Task: estimate the rev-vdW-DF2 result for the band of the O-H stretch of OH bonded to Si (2 modes per cell) at the reacting site before the step O-H* + SiMe3(OEt) → O-SiMe2(OEt)* + CH4 on amorphous SiO2 with 4.1 OH/nm² (cell covering 1.5 square nanometres) (remark: not checked against measurements; one small patch, and a learned potential made the glass).
Answer: absolute IR intensity A per cell (E-field perpendicular to the surface) 60 km/mol

Q: What does rev-vdW-DF2 give for the band of the Si-H stretch of SiH bonded to two Cl and Si (one mode per cell) at the reacting site after the step SiHCl3(g) → SiHCl2* + Cl* (at the two atoms of one dimer (bare Si and bare Si)) on Si(001)-(2×1) surface terminated with chlorine except at the reaction site (cell covering 2.4 square nanometres) (remark: not checked against measurements; the product may have lower forms)?
A: The absolute IR intensity A per cell (E-field perpendicular to the surface) is 0.1 km/mol.

Q: What does rev-vdW-DF2 give for the band of the umbrella of CH3 bonded to N (2 modes per cell) at the reacting site after the step N-H* + Mo(NtBu)2(NMe2)2 → N-Mo(NtBu)2(NMe2)* + HNMe2 on β-phase Si3N4 (0001) surface with areal densities of 6.0 NH2/nm² and 6.0 NH/nm² (cell covering 1.5 square nanometres) (remark: not checked against measurements; the product may have lower forms)?
A: The absolute IR intensity A per cell (E-field perpendicular to the surface) is 0.1 km/mol.

Q: What does r2SCAN+rVV10 give for the band of the symmetric Al-C stretch of CH3 bonded to Al (mixed with the rock of CH3 bonded to Al; one mode per cell) at the reacting site after the step O-H* + AlMe3 → O-AlMe2* + CH4 on amorphous InGaZnO4 with 6.9 OH/nm² (cell covering 1.2 square nanometres) (remark: not checked against measurements; one small patch, and a learned potential made the glass; the product may have lower forms)?
A: The absolute IR intensity A per cell (E-field perpendicular to the surface) is 1.2 km/mol.